| crystal | symmetry | system | method | remark | result |
|---|---|---|---|---|---|
| TiNb₁₁ | No. 65 | uniaxially strained by -3% along [100] | r2SCAN+SOC | - | average DOS within approximately ±0.4 eV of the Fermi level 1.380 states/eV per atom |
| Cd₂CuHgTe₄ | No. 25 | - | N12 | - | average DOS within approximately ±0.4 eV of the Fermi level 0.474 states/eV per atom |
| U₄Te₃O₄ | No. 139 | - | PBEsol+SOC | doubtful | average DOS within approximately ±0.4 eV of the Fermi level 1.753 states/eV per atom |
| CrWB₄ | No. 191 | - | optB86b-vdW | - | average DOS within approximately ±0.4 eV of the Fermi level 0.565 states/eV per atom; spin polarization near EF 26.33 %; largest local spin magnetic moment μ_spin 1.315 Bohr magnetons |
| In₂AsP | No. 129 | - | DFT (r2SCAN) | - | average DOS within approximately ±0.4 eV of the Fermi level 0.436 states/eV per atom |
| Ti₃Rh₆Fe₂Ni | No. 12 | - | DFT-PBEsol | - | average DOS within approximately ±0.4 eV of the Fermi level 1.009 states/eV per atom; spin polarization near EF -15.26 %; largest local spin magnetic moment μ_spin 2.285 Bohr magnetons |
| Re13Fe3 | Amm2 | on the lattice of Mn13Fe3 | DFT (r2SCAN) | - | average DOS within approximately ±0.4 eV of the Fermi level 0.702 states/eV per atom |
| Sn₂S₂TeSe | No. 26 | - | SCAN+rVV10 | - | average DOS within approximately ±0.4 eV of the Fermi level 0.128 states/eV per atom |